Computed values

Compound  Symmetry  System  Method  Remark  ΔE_sub [eV]
Al3BiAsSb  P3m1  Zn substituting for Al (next to 1 As and 3 Sb), 1 in 12  MACE-MPA-0 (machine-learned potential)  -  0.24
Ba2O6SnTi  No. 225  point defect In_Sn, 1/4 substitution  DFT-LDA  doubtful: it includes the strain energy of another functional's geometry  2.37
C6Hf5Nb  No. 164  point defect Ta_Nb, 1/4 substitution  PET-MAD-S 1.6 (machine-learned potential)  -  -0.18
ordered HfSnS1.5Se2.5  No. 6  point defect Cl_Se (site 2 of 5), 1/10 substitution  PET-OMat-S+D3(BJ) (machine-learned potential)  -  -1.40
chalcopyrite BCuS2  -  point defect Ge_B, 1/8 substitution  DFT (PBE)  doubtful: it includes the strain energy of another functional's geometry  1.71
S5SeZn6  No. 156  point defect As_S (site 5 of 5), 1/20 substitution  r2SCAN meta-GGA  -  2.64
ordered CdS0.5Se0.5  No. 166  point defect Cl_S, 1/7 substitution  DFT (PBEsol)  -  -0.93
ordered Zr0.25Ti0.75N  No. 221  point defect Pb_Zr, 1/4 substitution  PET-OMat-S (machine-learned potential)  -  8.76
CuGaO4Si  No. 9  point defect Mn_Cu, 1/6 substitution  DFT (PBE)  -  -1.09
S4Se2Sn3  -  point defect P_S (site 2 of 4) in a sheet, 1/12 substitution  PET-OMat-S (machine-learned potential)  -  1.70
Bi2SbScTe6  -  point defect Ga_Bi (site 2 of 2) in a sheet, 1/4 substitution  DFT (PBE)  doubtful: it includes the strain energy of another functional's geometry  0.35
MgCr2O4 (magnesium chromite)  No. 141  point defect F_O, 1/16 substitution  DFT (PBEsol)  -  1.25
LiHS (lithium hydrosulfide)  No. 40  point defect Pb_Li, 1/16 substitution  PET-OMat-S (machine-learned potential)  -  2.69
NiSi2 (nickel disilicide)  No. 225  point defect Sn_Si, 1/16 substitution  DFT (PBE)  -  1.26
Hf2S2SeTe  P3m1  Cl substituting for Te, 1 in 4  SevenNet-0 (machine-learned potential)  doubtful: it includes the strain energy of another functional's geometry  -1.31
YSi2  P6/mmm  Ga substituting for Si, 1 in 16  DFT (PBEsol)  -  -0.16
rock-salt indium phosphide  No. 225  point defect O_P, 1/16 substitution  DFT (PBEsol)  doubtful  -2.27
Si4TaTi3  No. 47  point defect W_Ti (site 2 of 3), 1/12 substitution  r2SCAN meta-GGA  -  1.12
C3Nb2Ta  No. 164  vanadium incorporated on the niobium sublattice, 1/8 substitution  BLYP  doubtful: it includes the strain energy of another functional's geometry  0.45
Al6As4PSb  No. 8  point defect Sn_Al (site 5 of 6), 1/12 substitution  DFT (PBE)  doubtful  1.47
Ir3Y5  No. 130  point defect La_Y (10-fold site), 1/20 substitution  DFT (PBEsol)  doubtful: it includes the strain energy of another functional's geometry  0.53
chalcopyrite CuGaSe2  I-42d  Zn substituting for Ga, 1 in 8  PET-OMAD-S (machine-learned potential)  -  0.03
PtS2Se2Sn  No. 156  point defect As_Se (site 1 of 4), 1/12 substitution  r2SCAN+D3(BJ)  -  0.88
ordered Zr0.5Ti0.5O2  No. 12  point defect F_O (site 1 of 4), 1/24 substitution  LAK  doubtful: it includes the strain energy of another functional's geometry  0.36
Mo2Si6W  No. 21  point defect Ga_Si (next to 4 Mo, 5 Si and 1 W), 1/24 substitution  DFT-LDA  doubtful: it includes the strain energy of another functional's geometry  0.17
AlB2-type yttrium diboride  -  point defect N_B, -1% biaxial strain in the (0001) plane, 1/16 doping  TPSS  doubtful: it includes the strain energy of another functional's geometry  0.13
ordered In0.5Al0.5As0.5Sb0.5  No. 156  point defect Sn_In, 1/9 substitution  r2SCAN+rVV10  doubtful: it includes the strain energy of another functional's geometry  1.04
BCMo4P2  No. 164  point defect Cl_P, 1/8 substitution  PET-MAD-S 1.6 (machine-learned potential)  -  0.73
MgO3Zn2  No. 8  point defect Y_Mg, 1/6 substitution  DFT-LDA  -  -0.61
pyrochlore lead pyrotantalate  No. 227  point defect N_O (4-fold site), 1/28 substitution  DFT (PBE)  -  4.54
Ga2MoO6  No. 136  point defect Hg_Ga, 1/8 substitution  r2SCAN meta-GGA  doubtful: it includes the strain energy of another functional's geometry  6.21
ordered Mg0.4Zn0.6Te  No. 8  point defect Bi_Zn (site 3 of 3), 1/9 substitution  MACE-MPA-0 (machine-learned potential)  -  1.54